First-principles data

Crystal  Case  Functional  Remark  Result
conversion of H<sub>2</sub>O<sub>2</sub> and Ge(SiH<sub>3</sub>)<sub>2</sub>(OSiH<sub>3</sub>)<sub>2</sub> to H<sub>2</sub>O and Ge(SiH<sub>3</sub>)(OSiH<sub>3</sub>)<sub>3</sub> in an aqueous medium  1 molar in pure water, molecules treated as undissociated, explicit solvent omitted  PBE0-D3(BJ)/SMD//B3LYP-D4  checked against only a few measurements  Δ<sub>r</sub>G(25 °C) -434.2 kJ mol⁻¹
glassy Ga<sub>2</sub>O<sub>3</sub>  O atom (bonded to 3 Ga; 3.59 Å from the defect) at an O vacancy holding two H (charge +2; as one H on metal and a hydroxyl; the missing O was bonded to 3 Ga; nearest metals Ga at 1.8 Å, Ga at 1.9 Å, Ga at 2.2 Å, Ga at 2.8 Å and Ga at 2.9 Å)  HSE06 on r2SCAN geometries  such values missed their lab check; a learned potential made the glass  ¹⁷O C_Q -3.39 MHz